| compound | symmetry | theory | Néel temperature [K] | mean-field transition temperature T_MF [K] | magnon energy bandwidth [meV] |
|---|---|---|---|---|---|
| ordered Sc5As1.5P1.5 | P-62m | DFT-r2SCAN | 54 | 143 | 280 |